Calculated properties

When interstitial Ir in β-Si3N4 (P63/m) (charge +3, atom: Ir with 6 N at 2.27 Å and 6 Si at 2.84 Å, part of the defect) is calculated with HSE06 ΔSCF on r2SCAN geometries (remark: such values missed their lab check, which had only other elements; the frozen core may make Ir's shifts too large), the core-level Ir 4f binding-energy shift (relative to interstitial Ir at charge -3) is 7.77 eV.